First-principles data

formula	case	theory	remark	valence band maximum of amorphous Al2O3 relative to that of amorphous SiO2 [eV]	conduction band offset, E_C(a-SiO2) − E_C(a-Al2O3) [eV]
a-Al2O3/a-SiO2 heterojunction	interface 1	hybrid DFT (HSE06)	one small model of the interface; this method missed its lab check	0.52	1.51